DFT results

ThOsH6 (R-3m), +3% biaxial strain in the (10-10) plane / PBEsol / E_strain 9.375 meV/atom / average in-plane stress (tensile positive) 5.724 GPa
Hf2Zr2S3Se5 (P3m1, trigonal), under biaxial strain of +3% in the (0001) plane / rVV10 / E_strain 18.02 meV/atom / average in-plane stress (tensile positive) 3.712 GPa
Ga2SeTe2 (Cc, monoclinic), under biaxial strain of -0.5% in the (010) plane / PBEsol / E_strain 0.273 meV/atom / average in-plane stress (tensile positive) -0.303 GPa
zirconium(IV) nitride (Zr3N4) (R-3m, rhombohedral), under biaxial strain of -1.6% in the (0001) plane / PBEsol / E_strain 9.195 meV/atom / average in-plane stress (tensile positive) -7.715 GPa